Calculated properties

| formula | symmetry | theory | volume [Å³ per atom] |
|---|---|---|---|
| Y2NiCuC | P4/mmm | r2SCAN | 17.7 |